Task: estimate the PBEsol result for the Sn₄AgSe₅(100) surface in I4/m, no. 87 (9.2 Å slab).
Answer: work function Φ 4.55 eV

Q: What does AM05 give for RuFe₂CrTa₂ in C2/m, no. 12?
A: The N(E) within ~0.4 eV of E_F is 1.227 states/eV per atom, the spin polarization near the Fermi level is -8.57 % and the highest spin moment of any atom is 0.682 μB.

Task: estimate the PBEsol result for Cr₃Hf₃As₂P in P-6, no. 174.
Answer: N(E) within ~0.4 eV of E_F 0.712 states/eV per atom and HfCrP–HfCrAs mixing energy (P-62m endmembers as reference) 12.45 meV/atom

Q: What does r2SCAN give for the (100) surface of CaIr2SiGe in I4mm (8.2 Å film)?
A: The N(E) within ~0.2 eV of E_F is 0.368 states/eV per atom.